MACE-MPA-0 (machine-learned potential) gives GeSb₂Se₄ (R3m) (remark: doubtful: it includes the strain energy of another functional's geometry) a formation energy of -0.23 eV atom⁻¹.